DFT results

compound & space group & theory & computed band gap [eV] \\
\hline
Hf$_4$Bi$_5$Sb$_3$ (hafnium bismuth antimonide) & Fmm2 & hybrid DFT (HSE06) & 0.0 \\